substitutional C on the Si site near the interface of nitrided SiO2 on 4H-SiC(11-20), 0.9 Å into the 4H-SiC from interface 1
functional: HSE06
remark: one site in one model; one charge is only metastable; this method missed its lab check
ε(+2/+1) − E_VBM, 4H-SiC: -0.43 eV
ε(0/-1) − E_VBM, 4H-SiC: 3.42 eV
ε(-1/-2) − E_VBM, 4H-SiC: 3.84 eV